First-principles data

At the MACE-MPA-0 (machine-learned potential) level, CuHgScTe₃ (#8) shows a bulk modulus of 39 GPa. At the MACE-MPA-0 (machine-learned potential) level, HfTi3SiC2 (Cmcm) shows a bulk modulus of 187 GPa. According to r2SCAN, Fe9Co2Pd (P4/mmm) has a bulk modulus of 186 GPa. At the LDA level, BaBrLuTe₂ (#123) shows a bulk modulus of 45 GPa. At the vdW-DF-cx level, L12 HfPt₃ shows a bulk modulus of 253 GPa. According to MACE-MPA-0 (machine-learned potential), Hf₈Si (#139) has a bulk modulus of 122 GPa. According to r2SCAN+rVV10, AlCo₂GaIr₄ (#123) has a bulk modulus of 264 GPa. According to HSE06, Cu₃Ir₂Ni (#47) has a bulk modulus of 206 GPa. At the PET-OMat-S (machine-learned potential) level, GeMn₄SiW₂ (#123) shows a bulk modulus of 256 GPa. According to HSE06, Ba₂O₆PbTa (#123) has a bulk modulus of 118 GPa. At the MACE-MPA-0 (machine-learned potential) level, CrNb3C2N2 (P3m1) shows a bulk modulus of 292 GPa. According to PBEsol, Al₄Ni₂Rh (#166) has a bulk modulus of 154 GPa. According to r2SCAN, In₂Pd (#140) has a bulk modulus of 87 GPa. According to HSE06, Ir₃PtSi₄Zr₂ (#115) has a bulk modulus of 228 GPa. According to PET-OMat-S (machine-learned potential), Al₃Co₄Ru (#99) has a bulk modulus of 163 GPa. At the PBEsol level, Cu₂LuMg (#123) shows a bulk modulus of 76 GPa. According to PBEsol, NbC (columbium carbide) (#225) (on the lattice of HfC) has a bulk modulus of 198 GPa. In the lab, unstrained NbC (Fm-3m) shows a bulk modulus of 296 GPa. At the PET-OMat-S (machine-learned potential) level, Co₂Fe₁₃ (#12) shows a bulk modulus of 147 GPa. According to r2SCAN, CoFe2Si (Fm-3m) (remark: doubtful) has a bulk modulus of 179 GPa. According to PBEsol, PdH₂ (palladium dihydride) (#225) has a bulk modulus of 170 GPa. At the HSE06 level, Ac2SeTeH2 (P-3m1) shows a bulk modulus of 63 GPa. At the PBEsol level, Ag2Zn2AlGaS6 (P1) shows a bulk modulus of 74 GPa. At the PET-MAD-S 1.6 (machine-learned potential) level, Al₃GaTi₂ (#166) shows a bulk modulus of 107 GPa. According to PET-OMAD-S (machine-learned potential), Cu3Au-type Ir₃Ti (at 2 GPa) has a bulk modulus of 307 GPa.